DFT results

Q: What does r2SCAN meta-GGA give for As substituting for Si at the Σ19 (331)[1-10] symmetric tilt grain boundary in diamond-cubic Si (substituting for Si 3.8 Å from the boundary plane, charge 0, one solute atom per 0.97 nm²) (remark: not checked against measurements; a carrier is delocalized, so it depends on the cell's size)?
A: The segregation energy relative to a substitutional site in bulk Si (negative = favorable segregation) is -0.07 eV.